PET-OMat-S (machine-learned potential) run on TiGaSi [Cmcm], at 12 GPa finished: atomic volume = 13.9 Å³ per atom
HSE06 hybrid DFT run on ordered In0.4Al0.6As [I-4m2], at 1 gigapascals finished: atomic volume = 24.6 Å³ per atom